Simulation summary

- InGaZnO4 (space group P2/m), N on O's site next to Sn on Ga's site, with its cations ordered, on the O site with 2 Ga + 2 Zn neighbours at a mean 2.03 Å, net spin 1 μB at charge +3 and 0 μB at charge +2: DFT-HSE06 (remark: one charge is never the lowest (negative U); the pair isn't bound at some charges; such values missed their lab check) relaxation energy (charge +3, from the geometry of charge +2) 1.18 eV, Huang Rhys factor (charge +3, from the geometry of charge +2) 37, effective phonon energy (charge +3, along the +3/+2 configuration coordinate) 28 meV, relaxation energy (charge +2, from the geometry of charge +3) 1.43 eV, Huang Rhys factor (charge +2, from the geometry of charge +3) 39, effective phonon energy (charge +2, along the +3/+2 configuration coordinate) 34 meV
- Cu (space group Fm-3m), cleavage through a sheet of Ag on Cu sites in the (111) plane, 2.01 Ag per nm² or 1 per 9 primitive cells of the plane, neutral cell, cut between atomic planes 2.06 Å apart: RPBE on rescaled r2SCAN geometries (remark: not checked against measurements) change in the rigid work of separation per Ag atom (from the pure crystal's) -0.37 eV, peak traction (in rigid separation, estimated at r2SCAN's peak opening) 16.6 GPa, relative change in the peak traction (from the pure crystal's, estimated at r2SCAN's peak opening) -4.5 %
- the gas-phase oxidative addition Ni(CO)3 + H2S → NiH(SH)(CO)3: PW6B95-D3(BJ)//ωB97X-D3(BJ) (remark: the same calculation in ωB97M-V missed its lab check on transition metals' reaction enthalpies; a species has a lower, rearranged form) reaction enthalpy at 298 K 50.7 kJ/mol
- a single Ag adatom on Rh(110): RPBE (remark: the same calculation in r2SCAN+rVV10 missed its lab check on metal adatoms) adsorption energy from the free atom (negative if bound) -2.309 eV
- amorphous phase of In-Ga-Zn-O with 3:2:1 cation stoichiometry, In atom (bonded to 5 O at 2.07 to 2.30 Å) (the highest in coupling of 3 such), quenched, defect-free, sample ID 3: HSE06 on r2SCAN geometries (remark: such values missed their lab check, which had only other elements; a learned potential made the glass) quadrupole coupling C_Q of ¹¹⁵In 260 MHz
- α-cristobalite SiO2(101) with 4.9 single silanols per nm², O atom (in C5H15N2O3Sn; bonded to 2 O) of the adsorbed product of the step O-SnMe(NMe2)2* + O3 → O-Sn(NMe2)2(OOOMe)* (earlier: SnMe(NMe2)3 binds at O-H and loses NMe2 as HNMe2), coverage 0.61 per nm²: r2SCAN ΔSCF on r2SCAN+rVV10 geometries (remark: its lab check passed, but had no case like this; the product may have lower forms) initial-state part of the O 1s shift (relative to the substrate's own line) 3.21 eV
- a-In-Ga-O (cation ratio In:Ga = 1:2), In atom (bonded to 6 O; 3.68 Å from the defect) at interstitial H (charge -1; as H on metal; nearest metals Ga at 1.6 Å, In at 2.1 Å, Ga at 2.8 Å, Ga at 2.8 Å and Ga at 2.8 Å): DFT-r2SCAN (remark: such values missed their lab check, which had only other elements; a learned potential made the glass; usually not the lowest form at this charge; the sign means little, as η is near 1) quadrupole coupling C_Q of ¹¹⁵In 121 MHz, field-gradient asymmetry η 0.96
- water attack on Ge(OH)3-OH with Ge–O bond rupture under aqueous conditions, +3 explicit H2O, pure H2O, associative: ωB97M-V/SMD//B3LYP-D4 (remark: this method missed its lab check) Gibbs energy of the reactant complex relative to the separated reactants (25 °C) 13.8 kJ/mol, Gibbs energy of the first transition state relative to the separated reactants (Ge-O forms, 25 °C) 32.8 kJ/mol, Gibbs energy of the first intermediate relative to the separated reactants (adduct, 25 °C) 30.8 kJ/mol, Gibbs energy of the second intermediate relative to the separated reactants (adduct, 25 °C) 61.6 kJ/mol, Gibbs energy of the third intermediate relative to the separated reactants (adduct, 25 °C) 32.1 kJ/mol, Gibbs energy of the product complex relative to the separated reactants (25 °C) 12.3 kJ/mol
- Y- and V-codoped o-Hf0.5Zr0.5O2 (Pca2₁), Y at 9.38% and V at 9.38% of the cation sublattice, 0 GPa, one Hf13Zr13Y3V3O64 quasirandom supercell, spatially uniform +P to −P switching, cross-plane oxygen motion through Pbcm: r2SCAN+rVV10 (remark: the polar phase is strongly distorted) mean travel of the anions relative to the cations 0.865 Å, effective charge of an anion over its travel -2.02 e
- disilicon dinitride oxide, recoil event initiated on the nitrogen sublattice, sinoite lattice with c < b < a, 3-fold Si-coordinated site, cell size 200 atoms, temperature 0 K, knock-on direction ca. 3° from antiparallel to a site-to-neighbour bond, 60° off the vector to a bonded neighbour, 14° off the c axis, N atom 2.5 Å ahead with a lateral offset of 1.1 Å, one simulation with 15.7 eV transferred to the struck atom: r2SCAN molecular dynamics kinetic energy of the struck atom (at 2.29 fs) 14.15 eV, kinetic energy of the struck atom (at 3.83 fs) 12.30 eV, kinetic energy of the struck atom (at 5.42 fs) 10.40 eV, kinetic energy of the struck atom (at 8.02 fs) 7.79 eV, kinetic energy of the struck atom (at 12.06 fs) 4.50 eV, kinetic energy of the struck atom (at 17.18 fs) 2.27 eV
- Pmc21 MgZnO2 doped with 1.3×10^21 cm^-3 Mo on Mg sites (6.25% substitution), ordered alloy, periodic array of neutral dopants, at the undoped r2SCAN lattice, site symmetry 1, no spin-orbit coupling: LAK on r2SCAN geometries (remark: not checked against measurements; another form is close in energy, and other methods may prefer it) theoretical mean energy of the second-lowest majority-spin impurity band in the gap (above the valence band edge) 2.73 eV, theoretical bottom of the second-lowest majority-spin impurity band in the gap (above the valence band edge) 2.62 eV, theoretical top of the second-lowest majority-spin impurity band in the gap (above the valence band edge) 2.75 eV, filling of the second-lowest majority-spin impurity band in the gap 100 %, share on Mo of the second-lowest majority-spin impurity band in the gap 69 %, share on Mo's neighbors of the second-lowest majority-spin impurity band in the gap 22 %
- otherwise clean InN(10-10), reaction H2(g) + C2H5* → H* + C2H6(g) (exchange with a surface group; the molecule's H atom bonds to the surface group's C atom, and the rest of the molecule stays on the surface) at a surface In atom, a neighbouring N bears H, 1.61 nm² cell: r2SCAN+rVV10 zero-point correction to the activation barrier (from the adsorbed state) -0.02 eV, zero-point correction to the transition-state energy (relative to the separated reactants) 0.07 eV, zero-point correction to the adsorption energy before reaction 0.09 eV, zero-point correction to the reaction energy (from the separated reactants to the separated products) 0.16 eV